BaCuGa3 (Cmcm, no. 63)
functional: r2SCAN
imaginary part of the interband dielectric function at 0.5 eV: 52
imaginary part of the interband dielectric function at 0.75 eV: 47
imaginary part of the interband dielectric function at 1 eV: 33
imaginary part of the interband dielectric function at 1.25 eV: 27
imaginary part of the interband dielectric function at 1.5 eV: 23
imaginary part of the interband dielectric function at 2 eV: 14

TiMnRu2 (P4/mmm, no. 123)
functional: r2SCAN
imaginary part of the interband dielectric function at 0.5 eV: 59
imaginary part of the interband dielectric function at 0.75 eV: 35
imaginary part of the interband dielectric function at 1 eV: 26
imaginary part of the interband dielectric function at 1.25 eV: 28
imaginary part of the interband dielectric function at 1.5 eV: 24
imaginary part of the interband dielectric function at 2 eV: 30

BaNiAs (P213, no. 198)
functional: r2SCAN
imaginary part of the interband dielectric function at 0.5 eV: 61
imaginary part of the interband dielectric function at 0.75 eV: 13
imaginary part of the interband dielectric function at 1 eV: 7.1
imaginary part of the interband dielectric function at 1.25 eV: 12
imaginary part of the interband dielectric function at 1.5 eV: 23
imaginary part of the interband dielectric function at 2 eV: 12

CaAg2In (Fm-3m, no. 225)
functional: r2SCAN
imaginary part of the interband dielectric function at 3 eV: 3.8
imaginary part of the interband dielectric function at 5 eV: 6.2

Ni2Ir (Cmcm)
functional: r2SCAN
imaginary part of the interband dielectric function at 0.5 eV: 122
imaginary part of the interband dielectric function at 0.75 eV: 87
imaginary part of the interband dielectric function at 1 eV: 70
imaginary part of the interband dielectric function at 1.25 eV: 55
imaginary part of the interband dielectric function at 1.5 eV: 47
imaginary part of the interband dielectric function at 2 eV: 32

CaPd5P (P4/mmm, no. 123)
functional: r2SCAN
imaginary part of the interband dielectric function at 0.5 eV: 15
imaginary part of the interband dielectric function at 0.75 eV: 15
imaginary part of the interband dielectric function at 1 eV: 30
imaginary part of the interband dielectric function at 1.25 eV: 34
imaginary part of the interband dielectric function at 1.5 eV: 23
imaginary part of the interband dielectric function at 2 eV: 23

YZrFe8B2 (P6/mmm, no. 191)
functional: r2SCAN
imaginary part of the interband dielectric function at 3 eV: 15
imaginary part of the interband dielectric function at 5 eV: 6.7

Rh3In2Ga (Cmmm, no. 65)
functional: r2SCAN
imaginary part of the interband dielectric function at 0.5 eV: 26
imaginary part of the interband dielectric function at 0.75 eV: 21
imaginary part of the interband dielectric function at 1 eV: 20
imaginary part of the interband dielectric function at 1.25 eV: 18
imaginary part of the interband dielectric function at 1.5 eV: 17
imaginary part of the interband dielectric function at 2 eV: 15